Computed values

monoclinic LiC$_{2}$S$_{2}$ (C2/m) by HSE06 hybrid DFT (remark: without LO-TO splitting) → highest phonon wavenumber at q = 0 (without LO–TO splitting) 1527 1/cm
triclinic Nb$_{2}$O$_{2}$IBr$_{3}$ (P1), +3% uniaxial strain along [010] by rVV10 → lowest zone-centre optic mode frequency (negative when imaginary) 61.07 1/cm
cubic ZnPd$_{4}$La (F-43m) by PET-OMAD-S (machine-learned potential) → ΔE$_{f}$ -0.5 eV atom⁻¹
K3MgCuBiO6 (C2) by r2SCAN meta-GGA (remark: doubtful) → hole eff. mass (directional harmonic avg.) 6.257 m₀
tetragonal AgAcOS (P4/nmm) by HSE06 hybrid DFT (remark: without LO-TO splitting) → highest phonon wavenumber at q = 0 (without LO–TO splitting) 453 1/cm
orthorhombic Al$_{2}$Zn$_{4}$Ba$_{2}$SiGe (Amm2), -1.5% uniaxial strain along [001] by DFT-LDA → V/N 20 Å³ per atom
tetragonal Cu$_{2}$PtFe (P4mm) by PET-OMat-S (machine-learned potential) → ΔE$_{f}$ -0.1 eV atom⁻¹
rhombohedral Ga$_{2}$In$_{2}$P$_{3}$Sb (R3m) by DFT (PBEsol) → elastic Debye temperature θ$_{D}$ 299.4 K
cubic Si$_{3}$Sb$_{4}$ (Fd-3m) by PET-MAD-S 1.6 (machine-learned potential) → lowest zone-centre optic mode frequency (negative when imaginary) 40.77 1/cm
hexagonal Al$_{3}$Ti$_{4}$ (P6/mmm), +3% shear strain between [1-100] and [0001] by HSE06 hybrid DFT → lowest zone-centre optic mode frequency (negative when imaginary) 152.3 1/cm
rhombohedral Cd$_{2}$RbBO$_{3}$Br$_{2}$ (R32) by DFT-LDA → lowest zone-centre optic mode frequency (negative when imaginary) 21.42 1/cm
Ag5Sn (R32), +3.6% biaxial strain in the (10-10) plane, other dimensions held by PET-OMAD-S (machine-learned potential) → strain energy 25.88 meV/atom, average in-plane stress (tensile positive) 5.962 GPa